DFT results

r2SCAN+rVV10 predicts that the band of the antisymmetric Si-Cl stretch of Cl bonded to Si (mixed with the skeletal bend at Si bonded to three Cl and O; 3 modes per cell) at the reacting site after the step Hf-O-H* + SiCl4 → Hf-O-SiCl3* + HCl (earlier: HfCl4 binds at O-H and loses Cl as HCl, then H2O replaces the grafted group's Cl with OH, releasing HCl (three times)) on α-cristobalite SiO2(101) slab bearing 4.9 single silanols (≡Si-OH) per square nanometer of surface (simulation cell of 1.6 nm²) (remark: the product may have lower forms) has an average length of the stretching bonds of 2.032 Å, a bond-projected interatomic force constant in Cartesian coordinates of 15.2 eV/Å² and a contribution of the assigned motion to the band of 54 %.